DFT results

formula & system & theory & remark & impurity segregation energy at the most favourable site with respect to a substitutional lattice site in bulk NiSi (negative = exothermic) [eV] \\
\hline
substitutional Mn on Si sites at the (110) twin boundary of MnP-type NiSi & one impurity atom per 0.68 nm² & r2SCAN & not checked against measurements & -0.71 \\